{"formula": "CuAgF6", "sg": "P312", "xc": "SCAN+rVV10", "magnetic moment per atom [μ_B/atom]": 0.0}
{"formula": "GaCuCl4", "sg": "I-4", "case": "-1% biaxial strain in the (001) plane", "xc": "DFT-PBEsol", "calculated band gap Eg [eV]": 2.0}